DFT results

Within r2SCAN, NaO3P in P-1, triclinic (at a temperature of 300 K) is found to have a median free path (heat carriers) of 5.5 nm and a median lifetime (heat carriers) of 2.2 ps. Within r2SCAN, O9P2Ti2 in P-1, triclinic (at a temperature of 600 K) is found to have a median free path (heat carriers) of 5.0 nm, a median speed (heat carriers) of 2.7 km/s and a median lifetime (heat carriers) of 1.8 ps.